First-principles data

Task: estimate the r2SCAN+SOC result for Zr4ZnIn (C2/m).
Answer: mean density of states in a window of roughly ±0.2 eV centred on EF 0.817 states/eV per atom

Q: What does r2SCAN give for a neutral zirconium vacancy in trigonal Ga5IrZr3 (P31m, no. 157) (27 atoms per supercell, pure elements as reference)?
A: The energy of formation is 2.50 eV.

Q: What does PBEsol give for a neutral cesium vacancy in tetragonal NbCs2SBr5 (I4mm, no. 107) (36 atoms per supercell, pure elements as reference)?
A: The energy of formation is 4.66 eV.

Q: What does PET-OMat-S (machine-learned potential) give for cubic FeRu2Ta (Fm-3m, no. 225)?
A: The volume is 14.7 A^3/atom.